First-principles data

DD-PBE0 on HSE06 geometries gives the B$_{\mathrm{Si}}$-Fe$_{\mathrm{i}}$ associate in elemental silicon (Si) (charge +1, spin 2, about Cs symmetry, nucleus: Si with 4 Si at 2.37 to 2.45 Å and 1 Fe at 2.49 Å, 2.49 Å from the atom with the most spin) (remark: the isotropic part lacks core polarization) an isotropic ²⁹Si hyperfine coupling a of -3.97 MHz and an axial ²⁹Si hyperfine coupling b (A∥ = a + 2b) of -1.22 MHz.